DFT results

GGA-PBEsol run on N-terminated rock-salt TaN(111) / C54 TiSi2(001) junction, listed from the bottom up, matched at 7:3 surface cells, strained by up to 0.3%, each crystal's close-packed rows turned from the last one's by 18°, with a the shortest axis and c the longest (remark: the same calculation in r2SCAN missed its lab check; an idealized interface; a layer is distorted or partly rebuilt; counted to the lower form of the bare face) finished: work of adhesion (between the lower TaN and the upper TiSi2) = 1.83 J/m²